magnesium beryllium zinc selenide MgBeZn₂Se₄ [P3m1, no. 156] / r2SCAN / theoretical density: 4.482 g/cc / mean distance to the closest neighbouring atom: 2.388 Å / a-axis length: 3.957 Å / c lattice constant: 13.12 Å / average Se-site bond length (4 nearest neighbors): 2.437 Å
Ti₃In intermetallic [Pm3̄n, no. 223] / r2SCAN / theoretical density: 5.968 g/cc / mean distance to the closest neighbouring atom: 2.697 Å / a-axis length: 5.239 Å / average In-site bond length (12 nearest neighbors): 2.929 Å
cubic double perovskite Sr₂MnTeO₆ / HSE06 (remark: not the ground state) / theoretical density: 5.788 g/cc / mean distance to the closest neighbouring atom: 2.117 Å / a-axis length: 8.045 Å / Sr–neighbour distance averaged over the 12 closest atoms: 2.846 Å
GaSb [R-3m] / r2SCAN / theoretical density: 5.468 g/cc / mean distance to the closest neighbouring atom: 2.566 Å / a-axis length: 4.344 Å / c lattice constant: 21.35 Å / closest interatomic contact involving gallium: 2.464 Å; vs observed: GaSb (F-43m): density 5.6 g/cm³
La₄Au₂Zn₅Ag intermetallic [Fmm2, no. 42] / r2SCAN / theoretical density: 8.213 g/cc / mean distance to the closest neighbouring atom: 2.838 Å / a-axis length: 7.550 Å / cell length b: 9.275 Å / c lattice constant: 15.99 Å / Ag–neighbour distance averaged over the 3 closest atoms: 2.693 Å
SrZnSO₅ [C2/c, no. 15] / HSE06 / theoretical density: 4.987 g/cc / mean distance to the closest neighbouring atom: 1.790 Å / a-axis length: 6.242 Å / cell length b: 8.949 Å / c lattice constant: 6.730 Å / lattice angle β of the conventional cell: 110.1 degrees
magnesium zinc iodide Mg₂ZnI₆ [C2/m, no. 12] / HSE06+D3 / theoretical density: 4.662 g/cc / mean distance to the closest neighbouring atom: 2.880 Å / a-axis length: 18.48 Å / cell length b: 4.117 Å / c lattice constant: 8.523 Å / lattice angle β of the conventional cell: 106.0 degrees
cesium indium sulfide CsInS₂ [I4/mcm, no. 140] / r2SCAN / theoretical density: 4.216 g/cc / mean distance to the closest neighbouring atom: 2.752 Å / a-axis length: 8.410 Å / c lattice constant: 6.947 Å / average Cs-site bond length (10 nearest neighbors): 3.601 Å
diarsenic trioxide [Pnma, no. 62] / rVV10 / theoretical density: 4.632 g/cc / mean distance to the closest neighbouring atom: 1.882 Å / a-axis length: 9.353 Å / cell length b: 3.105 Å / c lattice constant: 9.769 Å / avg. 1NN shell distance (O site): 1.971 Å; vs observed: As2O3 (phase not stated): density 3.85 g/cm³
RbLiGeF₆ [P312, no. 149] / r2SCAN / theoretical density: 3.341 g/cc / mean distance to the closest neighbouring atom: 1.940 Å / a-axis length: 5.132 Å / c lattice constant: 6.080 Å / average Ge-site bond length (6 nearest neighbors): 1.806 Å
Sc3Se2O2 [C2/m] / r2SCAN / theoretical density: 4.634 g/cc / mean distance to the closest neighbouring atom: 2.308 Å / a-axis length: 10.75 Å / cell length b: 3.348 Å / c lattice constant: 6.537 Å / lattice angle β of the conventional cell: 98.50 degrees
zirconium tin oxide ZrSn₃O₈ [Cm, no. 8] / HSE06 / theoretical density: 5.622 g/cc / mean distance to the closest neighbouring atom: 1.985 Å / a-axis length: 13.02 Å / cell length b: 3.963 Å / c lattice constant: 6.884 Å / lattice angle β of the conventional cell: 106.8 degrees
Cu₂CdGeTe₂Se₂ [C2, no. 5] / r2SCAN / theoretical density: 5.840 g/cc / mean distance to the closest neighbouring atom: 2.489 Å / a-axis length: 12.91 Å / cell length b: 5.984 Å / c lattice constant: 5.971 Å / lattice angle β of the conventional cell: 116.6 degrees
Sc₃Pt₂Mg intermetallic [P4/mmm, no. 123] / r2SCAN / theoretical density: 7.889 g/cc / mean distance to the closest neighbouring atom: 2.873 Å / a-axis length: 3.385 Å / c lattice constant: 10.09 Å / average Mg-site bond length (14 nearest neighbors): 3.226 Å
LiAg₂NbSe₂S₂ [P2, no. 3] / HSE06 / theoretical density: 3.801 g/cc / mean distance to the closest neighbouring atom: 2.418 Å / a-axis length: 6.112 Å / cell length b: 6.114 Å / c lattice constant: 6.292 Å / lattice angle β of the conventional cell: 92.70 degrees
CaLa2TiO6 [R3] / PBEsol / theoretical density: 5.699 g/cc / mean distance to the closest neighbouring atom: 2.071 Å / a-axis length: 5.783 Å / c lattice constant: 13.94 Å / average Ti-site bond length (6 nearest neighbors): 1.971 Å